First-principles data

Formula & Space group & Case & Functional & Remark & net spin moment [μB/atom] \\
\hline
NaNiO$_{2}$ & P2$_{1}$/c & - & HSEsol & - & 0.2 \\
Pb2RuBiO6 & P21/c & (001) surface, 8.3 Å film & DFT-LDA & not the ground state & 0.2 \\